GaY$_{3}$ (No. 221)
functional: PET-OMat-S (machine-learned potential)
average volume per atom: 26.7 A^3/atom

Hg$_{2}$Li$_{2}$RbCsTe$_{4}$ (No. 35)
functional: r²SCAN
average volume per atom: 36.2 A^3/atom